Simulation summary

compound & system & functional & remark & result \\
\hline
reaction Al(N(CH3)2)I2* → Al(N(CH3)2)I* + I* on Al/Cu-terminated η2-CuAl(001) (axes b < c < a) & - & r2SCAN+rVV10//rev-vdW-DF2 & the same calculation in rev-vdW-DF2 missed its lab check & activation barrier from the adsorbed reactant 0.38 eV; energy of the transition state relative to the gas-phase reactant -2.60 eV \\
reaction Al(N(CH3)2)2(Cp)* → Al(N(CH3)2)2* + (Cp)* on Al-terminated D023-ZrAl3(110) & - & optB88-vdW//rev-vdW-DF2 & the same calculation in rev-vdW-DF2 missed its lab check & activation barrier from the adsorbed reactant 0.53 eV; energy of the transition state relative to the gas-phase reactant -2.54 eV \\
surface reaction CH$_3$_ads → CH$_2$_ads + H_ads on single-crystal Ir(100) & - & optB88-vdW//rev-vdW-DF2 & the same calculation in rev-vdW-DF2 missed its lab check & activation barrier from the adsorbed reactant 0.14 eV \\
the reaction SiH2I2* → SiHI2* + H* on Si-terminated Mo3Si(110) precovered with 7.4 Br per nm² & 1.35 nm² cell & optB88-vdW//rev-vdW-DF2 & the same calculation in rev-vdW-DF2 missed its lab check on clean surfaces' barriers; the layer rearranges into a higher form than its reference, and a lower one may exist; only an estimate, as no saddle converged & activation barrier from the adsorbed reactant 1.13 eV \\
reaction Co(acac)2* → Co(acac)* + acac* on Si-terminated CoSi2(111) precovered with 4.7 I per nm² & 1.49 nm² cell, acac: acetylacetonate & RPBE//rev-vdW-DF2 & getting through the layer probably has a higher barrier; the reactant is unbound in this method, so this means little & activation barrier from the adsorbed reactant 1.41 eV \\
reaction SiH2Cl2* → SiH2Cl* + Cl* on Si-terminated MnP-type RhSi(011) (axes b < a < c) precovered with 8.8 Cl per nm² & 1.58 nm² cell & rev-vdW-DF2 & this method missed its lab check on clean surfaces' barriers & activation barrier from the adsorbed reactant 1.68 eV; energy of the transition state relative to the gas-phase reactant 1.36 eV \\
adsorbed SiI$_2$CH$_3$ splitting into adsorbed CH$_3$ and SiI$_2$ on tetragonal MoSi$_2$(110) with Mo/Si termination & - & RPBE//rev-vdW-DF2 & - & activation barrier from the adsorbed reactant 1.86 eV \\
reaction Al(C2H5)(Cp)* → Al(C2H5)* + (Cp)* on Al-terminated NiAl(100) & - & RPBE//rev-vdW-DF2 & an adsorbate's ring lies on the surface, and has nearly left its metal & activation barrier from the adsorbed reactant 0.32 eV \\
the reaction Hf(N(CH3)2)2(NH2)(Cp)* → Hf(N(CH3)2)2(Cp)* + NH2* on Hf/N-terminated HfN(100) & - & r2SCAN+rVV10//rev-vdW-DF2 & the same calculation in rev-vdW-DF2 missed its lab check & activation barrier from the adsorbed reactant 0.95 eV \\
reaction Ru(chd)(CO)3* → Ru(chd)(CO)2* + CO* on Al-terminated RuAl(100) precovered with 1.2 chd per nm² & 1.61 nm² cell, chd: 1,3-cyclohexadiene & RPBE//rev-vdW-DF2 & the saddle has no imaginary mode on a rigid slab; DFT didn't follow the whole path; the reactant is unbound in this method, so this means little & activation barrier from the adsorbed reactant 1.24 eV \\
MoO$_2$I$_2$* dissociation to MoO$_2$I* + I* on NH/Mo(110) with 10.7 NH species/nm² & 1.12 nm² cell & optB88-vdW//rev-vdW-DF2 & the same calculation in rev-vdW-DF2 missed its lab check on clean surfaces' barriers; the layer rearranges into a higher form than its reference, and a lower one may exist & activation barrier from the adsorbed reactant 0.99 eV; energy of the transition state relative to the gas-phase reactant -2.01 eV; energy of the transition state less that on the clean surface, both relative to the gas 3.84 eV \\
CH$_2$NH* → CH$_2$N* + H* step on a θ-CuAl$_2$(101) slab with mixed Al/Cu termination & - & rev-vdW-DF2 & this method missed its lab check & activation barrier from the adsorbed reactant 1.23 eV; energy of the transition state relative to the gas-phase reactant -0.44 eV \\
the reaction Al(CH3)2Cl* → Al(CH3)Cl* + CH3* on Al/Rh-terminated RhAl(110) precovered with 5.9 Cl per nm² & 1.01 nm² cell & optB88-vdW//rev-vdW-DF2 & the same calculation in rev-vdW-DF2 missed its lab check on clean surfaces' barriers; the layer rearranges into a higher form than its reference, and a lower one may exist; an adsorbed state may be short-lived; the barrier may be too high, as the path starts above the reactants' lowest state & activation barrier from the adsorbed reactant 0.33 eV \\
reaction iPr-dad* → CH3CH(CH3)NCHCH* + CH3CH(CH3)N* on Ni/Si-terminated NiSi(010) (axes b < a < c) & iPr-dad: 1,4-diisopropyl-1,4-diazabutadiene & rev-vdW-DF2 & this method missed its lab check & activation barrier from the adsorbed reactant 0.64 eV; energy of the transition state relative to the gas-phase reactant -2.63 eV \\
the reaction N2H4* → 2 NH2* on Ru(10-15) precovered with 8.9 NH per nm² & 1.35 nm² cell & RPBE//rev-vdW-DF2 & the layer rearranges into a higher form than its reference, and a lower one may exist & activation barrier from the adsorbed reactant 0.99 eV; reverse activation barrier from the separately adsorbed products 3.11 eV; energy of the transition state less that on the clean surface, both relative to the gas 1.89 eV \\
reaction Ti(N(CH3)2)Cl* → TiCl* + N(CH3)2* on Si/Ti-terminated C54-TiSi2(131) (axes a < b < c) & - & r2SCAN+rVV10//rev-vdW-DF2 & the same calculation in rev-vdW-DF2 missed its lab check; the saddle has no imaginary mode on a rigid slab & activation barrier from the adsorbed reactant 1.45 eV \\
reaction NiCpN* → Ni(Cp)* + N* on Al-terminated Ni2Al3(10-11) & - & optB88-vdW//rev-vdW-DF2 & the same calculation in rev-vdW-DF2 missed its lab check & activation barrier from the adsorbed reactant 0.44 eV \\
dissociation of adsorbed CH$_3$CH(CH$_3$)OH into adsorbed CH$_3$CH(CH$_2$)OH and H on Rh(111) with 1.9 preadsorbed Cp ligands per nm² & 1.57 nm² cell & rev-vdW-DF2 & this method missed its lab check on clean surfaces' barriers & activation barrier from the adsorbed reactant 0.71 eV \\
the reaction TaF* → Ta* + F* on Si-terminated TaSi2(10-12) precovered with 3.9 Cl per nm² & 1.53 nm² cell & r2SCAN+rVV10//rev-vdW-DF2 & the same calculation in rev-vdW-DF2 missed its lab check on clean surfaces' barriers & activation barrier from the adsorbed reactant 1.34 eV; energy of the transition state less that on the clean surface, both relative to the gas 0.18 eV \\
Ta(CH$_3$)(NH)Cl$_2$* → Ta(NH)Cl$_2$* + CH$_3$* on the N-terminated ε-TaN(10$\bar{1}$1) surface & - & rev-vdW-DF2 & this method missed its lab check; the barrier may be far too high, as the path may not begin at the reactant's lowest pose; DFT didn't follow the whole path & activation barrier from the adsorbed reactant 0.60 eV \\
SiH$_3$N(CH$_3$)$_2$* → SiH$_2$N(CH$_3$)$_2$* + H* on the Ni-terminated (100) surface of δ-Ni$_2$Si (b < a < c setting) with 3.8 N(CH$_3$)$_2$/nm² preadsorbed & 1.05 nm² cell & RPBE//rev-vdW-DF2 & the surface itself rearranges; the layer rearranges into a higher form than its reference, and a lower one may exist; the reactant is unbound in this method, so this means little & activation barrier from the adsorbed reactant 0.07 eV \\
the reaction AlH3(N(CH3)3)* → AlH3* + N(CH3)3* on Al-terminated Al3Ta(110) precovered with 5.7 I per nm² & 1.4 nm² cell & rev-vdW-DF2 & this method missed its lab check on clean surfaces' barriers; the layer rearranges into a higher form than its reference, and a lower one may exist; an adsorbed state may be short-lived; the surface itself rearranges; only an estimate, as no saddle converged & activation barrier from the adsorbed reactant 1.18 eV \\
SiHCl$_3$* dissociation to SiCl$_3$* + H* on the Co/Si termination of CoSi(100), EtCp-precovered at 1.9 nm⁻² & 1.56 nm² cell & RPBE//rev-vdW-DF2 & it may split as it lands; the reactant is unbound in this method, so this means little & activation barrier from the adsorbed reactant 0.80 eV \\
surface reaction CH$_2$CH(CH$_2$)O_ads → CH$_2$CH(CH)O_ads + H_ads on single-crystal Pt(111) & - & RPBE//rev-vdW-DF2 & - & activation barrier from the adsorbed reactant 1.18 eV \\